Simulation summary

When the Si(C)–C(Si) pair in 4H-silicon carbide (4H polytype, charge +1, spin 1/2, on the hexagonal site of C and the quasi-cubic site of Si, about Cs symmetry, nucleus: C with 1 C at 1.65 Å and 3 Si at 1.90 to 1.96 Å, 2.71 Å from the atom with the most spin, mean of 2 alike) is calculated with r2SCAN on HSE06 geometries, the net spin on the atom (in its Voronoi cell) is 0.012 electrons.
When the Ti(Hf)–C(O) pair in polar orthorhombic hafnia [Pca21, No. 29] (charge +1, spin 1/2, on the O site with 3 Hf at a mean 2.10 Å, about C1 symmetry, nucleus: Hf with 7 O at 2.09 to 2.27 Å, 3.11 Å from the atom with the most spin) is calculated with r2SCAN on HSE06 geometries (remark: this charge is never the stable one; the electron may be partly the host's own), the net spin on the atom (in its Voronoi cell) is 0.010 electrons.